When ZrKF₅ (Immm, orthorhombic) is calculated with r2SCAN+D3(BJ)+SOC (remark: doubtful: it includes the strain energy of another functional's geometry), the formation energy is -3.8 eV/atom.
When ZrHf₃N (Pm3̄m, cubic) is calculated with HISS, the density of states within about 0.4 eV of the Fermi level is 0.709 states/eV per atom, the shear modulus (Hill average) is 84.74 GPa, the Young's modulus (Hill average) is 214.3 GPa, the elastic constant C11 is 233.3 GPa, the elastic constant C12 is 110.6 GPa and the elastic constant C44 is 105.2 GPa.
We ran DFT (r2SCAN) on Al substituting for Zn in Li2ZnSi (P-3m1) (1 in 18) (remark: doubtful) and found that its substitution energy is 0.3 eV.
We ran DFT (PBEsol) on a (101)-oriented surface of CoIrTa₄ (P4/mcc, tetragonal) (5.9 Å thick layer) and found that its density of states within about 0.2 eV of the Fermi level is 1.120 states/eV per atom.
We ran HISS on Zn₅Au₂Ca (Immm, orthorhombic) and found that its theoretical band gap is 0.0 eV.
We ran DFT (r2SCAN) on Ca substituting for Sr (4-fold site) in SrHfO3 (Cmcm) (1 in 8) and found that its theoretical widest gap near the Fermi level is 4.607 eV and its theoretical gap between filled and empty levels is 4.607 eV. When undoped SrHfO3 (cubic perovskite, Pm-3m) is measured, the band gap is 6.1 eV.
We ran PET-MAD-S 1.6 (machine-learned potential) on BaHAt (P4/nmm, tetragonal) and found that its elastic constant C44 is 14.69 GPa, its Poisson's ratio (Hill average) is 0.244, its longitudinal speed of sound in a polycrystal is 2.435 km/s, its transverse speed of sound in a polycrystal is 1.416 km/s and its elastic Debye temperature is 147.9 K.
We ran DFT (r2SCAN) on the (10-11) surface of Pd6AuIn8 (R-3) (12.5 Å film) and found that its surface energy is 1.1 J/m2.
When a neutral S monovacancy (V_S) (site 5 of 5) in Zn₅CdS₅Se (Cm, monoclinic) (vs. pure elements, 36 atoms/cell) is calculated with PET-MAD-S 1.6 (machine-learned potential), the formation energy is 3.8 eV.
We ran r2SCAN+SOC on a (010)-oriented surface of Zn₅Pd₆Hf (Cmmm, orthorhombic) (6.0 Å thick layer) and found that its density of states within about 0.2 eV of the Fermi level is 0.584 states/eV per atom.
When a Li dopant on a Ti site (Li_Ti) in β-AuTi₃ (1 out of 24) is calculated with DFT (PBEsol), the substitution energy is 1.4 eV.
When a (112̄0)-oriented surface of RhCsSe₂ (P3̄m1, trigonal) (11.6 Å thick layer) is calculated with hybrid DFT (HSE06), the theoretical smallest direct gap is 1.264 eV.
We ran PBEsol+D3(BJ) on the (11-20) surface of BaGaAl (P-6m2) (17.7 Å film) and found that its theoretical band gap is 0.0 eV.
When a (100)-oriented surface of NiCo₃Mn₄ (I4/mmm, tetragonal) (10.0 Å thick layer) is calculated with r2SCAN+rVV10, the density of states within about 0.2 eV of the Fermi level is 0.603 states/eV per atom, the spin polarisation near the Fermi level is 39.32 % and the largest spin moment on one atom is 3.760 μB.
When ordered CdS₀.₂Te₀.₈ (Cm, monoclinic) is calculated with HISS, the theoretical widest gap near the Fermi level is 1.776 eV and the theoretical gap between filled and empty levels is 1.776 eV.
We ran DFT (r2SCAN) on a Zn dopant on a Ga site (Zn_Ga) in Ga₂IrBa (P6₃/mmc, hexagonal) (1 out of 16) and found that its lattice constant a is 4.312 Å, its lattice constant c is 11.77 Å, its mean distance from the doped site to its 6 nearest neighbours is 2.627 Å and its change in volume per atom is -0.069 %.
We ran PET-OMat-S (machine-learned potential) on a neutral Ba monovacancy (V_Ba) in MnMg₂BaSe₄ (P2₁/m, monoclinic) (vs. pure elements, 32 atoms/cell) and found that its formation energy is 4.4 eV.
When a neutral As interstitial in BaSbAsO6 (P312) (27-atom cell) is calculated with DFT (PBEsol), the theoretical widest gap near the Fermi level is 2.244 eV and the theoretical gap between filled and empty levels is 0.000 eV.
We ran DFT (LDA) on a neutral O vacancy in BaCuO2 (P4/mmm) (32-atom cell) and found that its density of states within about 0.4 eV of the Fermi level is 0.240 states/eV per atom.
When a (110)-oriented surface of Ag₄Sc (I4/m, tetragonal) (4.6 Å thick layer) is calculated with AM05 (remark: doubtful), the density of states within about 0.2 eV of the Fermi level is 0.549 states/eV per atom.
When YScCu2Ga2 (P-3m1) is calculated with PET-MAD-S 1.6 (machine-learned potential), the elastic constant C44 is 42.88 GPa, the Poisson's ratio (Hill average) is 0.251, the longitudinal speed of sound in a polycrystal is 4.952 km/s, the transverse speed of sound in a polycrystal is 2.854 km/s and the elastic Debye temperature is 361.6 K.
We ran SevenNet-0+D3(BJ) (machine-learned potential) on Pb₃Ba₅O₈ (I4mm, tetragonal) and found that its formation energy is -2.0 eV/atom.
When a neutral Ta vacancy (next to 4 As and 2 P) in Ta3Nb3AsP5 (P1) (48-atom cell) is calculated with hybrid DFT (HSE06), the theoretical gap between filled and empty levels is 0.000 eV.
We ran DFT (r2SCAN) on a (0001)-oriented surface of GaZn₈Ni₆ (R3̄, rhombohedral) (9.7 Å thick layer) and found that its surface energy is 1.5 J/m2.